Computed values

Task: estimate the r2SCANh result for Cr$_{11}$Si$_{24}$S (space group F222).
Answer: calculated band gap 0.67 eV

Task: estimate the r2SCAN result for TiCrAs (space group P$\bar{6}$2m) (no spin).
Answer: shear modulus 95.9 GPa and Young's modulus 246 GPa